First-principles data

BaCaO2 in Pnma, O vacancy, site 4c at 0.16 0.25 0.75 / DD-RSH-CAM (remark: further charges may be stable) / (2+/1+) level relative to the valence band maximum 3.28 eV / (2+/1+) level's depth below the conduction band minimum 2.38 eV / (1+/0) level relative to the valence band maximum 4.56 eV / (1+/0) level's depth below the conduction band minimum 1.10 eV
stannite Cu2HgGeS4 in I-42m, Al on Ge's site / r2SCAN with HSE06 band edges / (0/1−) level relative to the valence band maximum 0.04 eV / (0/1−) level's depth below the conduction band minimum 1.05 eV